DFT results

Crystal; Symmetry; Functional; Remark; ΔH_f [eV per atom]
V4MoIr5; P4/mmm; r²SCAN+SOC; doubtful: it includes the strain energy of another functional's geometry; -0.51
Ti2VSi6; C222, #21; HSE06; doubtful: it includes the strain energy of another functional's geometry; -0.55